Calculations on the (11-20) surface plane of BeS2Se2Zn3 (space group R3m) (9.5 Å thick film) with r2SCAN+D3(BJ)-ATM yield an IP of 6.2 eV.

Calculations on a 2D sheet of 2H-MoSSe (layer number N = 1) with SCAN (remark: doubtful) yield an IP of 6.3 eV.

With LDA, we obtain for the (110) surface of CsKPdH2 (space group I4mm) (12.0 Å film) an IP of 3.3 eV.

With HISS, we obtain for a 2D sheet of In2SSe (space group Pmn21) (number of layers: 2) an IP of 6.7 eV.